Simulation summary

- tungstenite (tungsten disulphide) (P63/mmc, #194), Nb–vacancy complex (Nb_{W}–Va_{S}), 2H polytype, at the measured lattice, charge -1, atom: W with 5 S at 2.37 to 2.40 Å and 1 Nb at 3.05 Å, 2.4 Å from the defect: HSE06 ΔSCF on r²SCAN geometries (remark: such values missed their lab check, which had only other elements) change in tungsten 4f binding energy from its perfect-crystal value -0.70 eV